Simulation summary

Task: estimate the HSE06 result for a substitutional titanium impurity at the aluminum site complexed with a substitutional gallium impurity at the aluminum site (TiAl–GaAl) in 2H-aluminum nitride (charge 0, spin 1/2, about C1 symmetry, nucleus: Ti with 4 N at 1.96 to 2.05 Å, part of the defect and with the most spin) (remark: transition-metal guests' couplings missed their lab check; much of the isotropic part may be the PAW potential's error; the orbital term is left out, and may be large).
Answer: ⁴⁷Ti hyperfine matrix eigenvalue with the smallest absolute value 10.9 MHz, ⁴⁷Ti hyperfine matrix eigenvalue with the second-largest absolute value 33.0 MHz, principal value of A(⁴⁷Ti) with the largest magnitude 66.3 MHz and core-polarization (CP) term of the ⁴⁷Ti contact hyperfine interaction 55.9 MHz

Q: What does HSE06 give for a substitutional gallium impurity at the titanium site complexed with a substitutional aluminum impurity at the titanium site (GaTi–AlTi) in rutile titania (charge -1, spin 1/2, about C1 symmetry, nucleus: Ti with 6 O at 1.88 to 2.01 Å, 4.52 Å from the atom with the most spin) (remark: this charge is never the stable one)?
A: The ⁴⁷Ti hyperfine matrix eigenvalue with the smallest absolute value is -0.12 MHz, the ⁴⁷Ti hyperfine matrix eigenvalue with the second-largest absolute value is -0.14 MHz, the principal value of A(⁴⁷Ti) with the largest magnitude is -0.60 MHz and the core-polarization (CP) term of the ⁴⁷Ti contact hyperfine interaction is 0.00 MHz.

Q: What does HSE06 give for a substitutional technetium impurity at the titanium site (TcTi) in tetragonal STO (I4/mcm, tetragonal) (charge +2, spin 1/2, about C1 symmetry, nucleus: Ti with 6 O at 1.89 to 2.01 Å, 3.94 Å from the atom with the most spin) (remark: hardly checked against measurements for such a metal; some of the distortion may be the host's own)?
A: The ⁴⁷Ti hyperfine matrix eigenvalue with the smallest absolute value is 0.79 MHz, the ⁴⁷Ti hyperfine matrix eigenvalue with the second-largest absolute value is 0.81 MHz, the principal value of A(⁴⁷Ti) with the largest magnitude is 1.00 MHz and the core-polarization (CP) term of the ⁴⁷Ti contact hyperfine interaction is 0.16 MHz.